Crystal  Symmetry  Method  ΔEf [eV per atom]
KOH·4H2O  Cmm2  r2SCAN+rVV10  -1.2
A15 Mo₃Sn  Pm3̄n  PBE  0.1
KZnN  P4/nmm  r2SCAN+rVV10  0.0
Lu₁₂Co₅Pd₂  Imm2  r2SCAN  -0.2